First-principles data

monoclinic (P21/c) HfO2 with La on 12.5% of the cation sites, Si on 6.25% of the cation sites and compensating vacancies on 3.12% of the O sites (stress-free, one quasi-random Hf26La4Si2O62 cell) was studied in HSE06 on r2SCAN+rVV10 geometries (remark: not checked against measurements; a more distorted form of the stress-free monoclinic phase is lower), where its total energy relative to the ferroelectric orthorhombic phase (Pca21) equals -3.3 meV per formula unit. A complex of fluorine replacing oxygen and magnesium replacing titanium in rutile titania in P4_2/mnm (q = -1) was studied in r²SCAN, where its avg. Bader charge (2 O sites, 3.6 Å from defect center) equals -1.17 e, its Bader charge of one Ti atom 3.7 Å from the defect center equals 2.33 e, its Bader charge of one O atom 4.2 Å from the defect center equals -1.15 e and its Bader charge of one O atom 4.7 Å from the defect center equals -1.16 e. the gas-phase oxidative addition IrCl3 + SiH2Cl2 → IrH(SiHCl2)Cl3 was studied in transition-state theory with Eckart tunneling on r2SCAN-D4//ωB97X-D3(BJ) (remark: the same calculation in ωB97M-V missed its lab check on rates; overstated, as the saddle lies below the reactants; may be far slower at low pressure; another path may be far faster; strong spin-orbit coupling is left out), where its log₁₀[k∞(100 °C)/(cm³ molec⁻¹ s⁻¹)] equals -11.5, its log₁₀[k∞(200 °C)/(cm³ molec⁻¹ s⁻¹)] equals -12.3, its log₁₀[k∞(300 °C)/(cm³ molec⁻¹ s⁻¹)] equals -12.8 and its log₁₀[k∞(400 °C)/(cm³ molec⁻¹ s⁻¹)] equals -13.1. An In atom (bonded to 5 O; 2.65 Å from the defect) at an O vacancy (charge 0; the missing O was bonded to 4 In; nearest metals In at 2.0 Å, In at 2.1 Å, In at 2.5 Å, In at 2.7 Å and Ga at 3.4 Å) in amorphous mixed oxide of indium, gallium and zinc in the atomic proportions 4:1:1 was studied in r²SCAN (remark: not checked against measurements; a learned potential made the glass; with the core hole its sign may differ), where its initial-state chemical shift of the In 1s binding energy from its mean in the defect-free film equals 0.07 eV and its initial-state contribution to the In 1s binding energy shift, referenced to the same atom with no defect present equals 0.27 eV.